{"compound": "Cd3 Mg3 Se8 Zn2", "space_group": "P-4", "system": "V_Cd⁰ (site 2 of 2), 32-atom supercell", "method": "mBEEF", "total spin magnetic moment of the cell [μB]": 2, "highest spin magnetic moment among all atomic sites [μB]": 0.296}
{"compound": "Ag2 Al3 Au1 La12 Zn6", "space_group": "C2/m", "method": "r2SCAN meta-GGA", "electronic DOS in a window of about ±0.4 eV centered on the Fermi energy [states/eV per atom]": 0.860, "La4AgZn2Al–La4AuZn2Al mixing energy (C2/m endmembers as reference) [meV/atom]": -1.114}
{"compound": "Cu4Zn3", "space_group": "R-3", "method": "r2SCAN+rVV10", "electronic DOS in a window of about ±0.4 eV centered on the Fermi energy [states/eV per atom]": 0.248}
{"compound": "CaLaPdAu", "system": "(110) film, about 10 Å thick, with Ag for the outermost Au", "method": "DFT (PBEsol)", "electronic DOS in a window of about ±0.2 eV centered on the Fermi energy [states/eV per atom]": 0.827}
{"compound": "Ti3 W2 Zn1", "system": "(110)-oriented slab, ≈9 Å thick, Ti → Hf substitution at the outermost Ti sites", "method": "DFT (PBEsol)", "electronic DOS in a window of about ±0.2 eV centered on the Fermi energy [states/eV per atom]": 1.035}
{"compound": "Sr2Zn4SnSi3", "space_group": "P-4m2", "method": "r2SCAN meta-GGA", "unit-cell edge length a [angstrom]": 4.376, "length of lattice vector c [angstrom]": 10.65, "mass per unit volume [g/cm3]": 5.210, "avg. NN distance rNN [angstrom]": 2.679, "average distance from Sn to its 4 nearest neighbors [angstrom]": 2.689}
{"compound": "Ti4N3", "space_group": "I4/mmm", "system": "(100) surface, 4.2 Å film", "method": "HSE06 hybrid DFT", "electronic DOS in a window of about ±0.2 eV centered on the Fermi energy [states/eV per atom]": 0.361}
{"compound": "B1 C2 Ga3 Ni9", "space_group": "P-3m1", "method": "DFT-LDA", "electronic DOS in a window of about ±0.4 eV centered on the Fermi energy [states/eV per atom]": 0.558}
{"compound": "Ag1 Ni2 Sn1", "system": "(100)-oriented slab, thickness ≈ 9 Å, indexed as {0001} in the underlying hexagonal cell, Sb substituted for the outermost Sn", "method": "r2SCAN meta-GGA", "electron work function [eV]": 4.51}
{"compound": "C4 Si3 Ti1", "space_group": "P3m1", "system": "Ta_Ti (site 2 of 2), x_Ta = 25%", "method": "DFT (PBEsol)", "remark": "doubtful", "total spin magnetic moment of the cell [μB]": 0.469, "highest spin magnetic moment among all atomic sites [μB]": 0.089}
{"compound": "Ba2As", "space_group": "Fm-3m", "system": "(110) surface, 8.2 Å film", "method": "MACE-MPA-0 (machine-learned potential)", "specific surface energy [J/m²]": 0.32}
{"compound": "(100)-oriented Ag1 Au1 Ba1 Mg2 surface", "space_group": "I4mm", "system": "4.5 Å thick", "method": "HSE06 hybrid DFT", "electron work function [eV]": 2.86}
{"compound": "Ca2 Cl1 H3", "space_group": "P-3m1", "method": "r2SCAN meta-GGA", "V/N [Å³/atom]": 14.0}
{"compound": "Pt4Ag5", "space_group": "I4/mmm", "system": "(110) surface, 12.0 Å film", "method": "EAM (force field)", "specific surface energy [J/m²]": 2.26}
{"compound": "Ti3Cu4Ge2", "space_group": "P-62m", "system": "(10-10) surface, 5.3 Å film", "method": "HISS", "calculated band gap [eV]": 0.00}
{"compound": "Mo3 Nb1", "space_group": "P4/mmm", "system": "V_Nb⁰, Nb-rich case, periodic cell with 32 atoms", "method": "r2SCAN+SOC", "formation energy [eV]": 4.56}
{"compound": "(11-20)-oriented As2 Mg2 Sr1 surface", "space_group": "P-3m1", "system": "4.4 Å thick", "method": "DFT-LDA", "ionisation energy [eV]": 4.54}
{"compound": "SiGe", "space_group": "P4122", "system": "neutral Ge vacancy, 64-atom cell, Si-rich", "method": "PET-OMAD-S (machine-learned potential)", "formation energy [eV]": 2.60}
{"compound": "Ag1 Ni1 Zn4", "system": "(100)-oriented slab, thickness ≈ 13 Å, indexed as {001} in the underlying tetragonal cell, Cd substituted for the outermost Zn", "method": "HSE06 hybrid DFT", "electronic DOS in a window of about ±0.2 eV centered on the Fermi energy [states/eV per atom]": 0.314}
{"compound": "Al2 C2 Ta1 Ti3", "space_group": "P3m1", "system": "B_C (next to 6 Ti), x_B = 12.5%", "method": "DFT (PBEsol)", "electronic DOS in a window of about ±0.4 eV centered on the Fermi energy [states/eV per atom]": 0.404}
{"compound": "rock-salt GaN", "space_group": "Fm-3m", "system": "(110) surface, 10.5 Å film", "experiment": "GaN (P63mc): ionisation energy 7.5 eV (p-type; sum of electron affinity and band gap)", "method": "r2SCAN meta-GGA", "ionisation energy [eV]": 4.88}
{"compound": "K3Ag3Os3I2Cl16", "space_group": "P1", "system": "middle pair", "method": "HSEsol", "calculated width of the largest electronic gap close to EF [eV]": 1.443, "calculated HOMO-LUMO gap [eV]": 1.132, "total spin magnetic moment of the cell [μB]": 6, "highest spin magnetic moment among all atomic sites [μB]": 1.333}
{"compound": "In4GaAs2Sb3", "space_group": "Imm2", "system": "(010) surface, 8.9 Å film", "method": "HSE06 hybrid DFT", "remark": "doubtful: it includes the strain energy of another functional's geometry", "specific surface energy [J/m²]": 0.45}
{"compound": "γ′-Ni3Al", "space_group": "Pm-3m", "method": "PBEsol+DMFT", "highest long-lived on-site d-electron moment in the paramagnetic (PM) phase [μB]": 0.150, "max. d-shell μ_inst [μB]": 0.998}
{"compound": "GaAl3B2As6", "space_group": "P3m1", "system": "Te substituting for As (site 6 of 6), 1 in 18", "method": "r2SCAN meta-GGA", "unit-cell edge length a [angstrom]": 3.833, "length of lattice vector c [angstrom]": 18.94, "average distance from the dopant site to its nearest neighbor [angstrom]": 2.284, "change in cell volume per atom [%]": 1.456}
{"compound": "(010)-oriented As1 Cr1 Pd1 surface", "space_group": "Pnma", "system": "3.8 Å thick", "method": "mBEEF", "electronic DOS in a window of about ±0.2 eV centered on the Fermi energy [states/eV per atom]": 0.538, "spin polarization around the Fermi energy [%]": 9.81, "highest spin magnetic moment among all atomic sites [μB]": 3.830}
{"compound": "(11-20)-oriented Al1 La1 O6 W1 surface", "space_group": "P312", "system": "5.1 Å thick", "method": "HSE06 hybrid DFT", "EA [eV]": 3.91}
{"compound": "Nb1 Ti2 Zn1", "space_group": "P4/mmm", "system": "Zn_Ti⁰, 32-atom simulation cell, with respect to the elemental phases", "method": "r2SCAN meta-GGA", "formation energy [eV]": 0.19}
{"compound": "TiSn2TaSe8", "space_group": "C2/m", "system": "neutral Se vacancy (site 1 of 4), 24-atom cell, from the pure elements", "method": "r2SCAN+D3(BJ)", "formation energy [eV]": 1.64}
{"compound": "ZrCd3", "space_group": "Pm-3m", "system": "(111) surface, 10.0 Å film", "method": "DFT-LDA", "remark": "doubtful: it includes the strain energy of another functional's geometry", "specific surface energy [J/m²]": 1.28}
{"compound": "(110)-oriented Ag1 Ga1 In1 La1 surface", "space_group": "F-43m", "system": "7.5 Å thick", "method": "r2SCAN+rVV10", "remark": "doubtful", "electron work function [eV]": 3.74}
{"compound": "6R-TaS2", "system": "As_Ta (site 2 of 2), 1/8 substitution", "method": "r2SCAN meta-GGA", "electronic DOS in a window of about ±0.4 eV centered on the Fermi energy [states/eV per atom]": 0.323}